We ran WC on a neutral Zr monovacancy in HfZrAg [P4/nmm, #129] (supercell of 24 atoms) and found that its density of states within about 0.4 eV of the Fermi level is 0.970 states/eV per atom.

When the (0001) surface of Sr3CoC3N3 [P63/m] (8.0 Å film) is calculated with N12-SX, the calculated band gap is 0.7 eV.

We ran r²SCAN on a (100) thin film of SrPd2P4 (about 10 Å thick, orientation given in the ordered crystal's axes, with antimony in place of the outermost phosphorus) and found that its work function is 4.0 eV.

When the (11-20) surface of Pb2O3 [R-3] (8.6 Å film) is calculated with PBEsol, the calculated band gap is 1.1 eV.

We ran r2SCAN+D4 on P substituting for Te (site 1 of 2) in ordered Cd0.8Hg0.2S0.6Te0.4 [Cm, #8] (substituted fraction x = 1/6) and found that its substitution energy is 1.3 eV.

When the (100) surface of LaYBi [P4/nmm] (4.6 Å film) is calculated with r2SCAN+SOC, the density of states within about 0.2 eV of the Fermi level is 1.391 states/eV per atom.

We ran PET-OMat-S (machine-learned potential) on Ti substituting for Zr (site 4 of 4) in Zr4VCN4 [Cm, #8] (substituted fraction x = 1/12) and found that its substitution energy is 0.3 eV.

We ran LDA on In substituting for Sn in Zn2SnSe4 [I-42m, #121] (substituted fraction x = 1/5) (remark: doubtful: it includes the strain energy of another functional's geometry) and found that its substitution energy is 0.2 eV.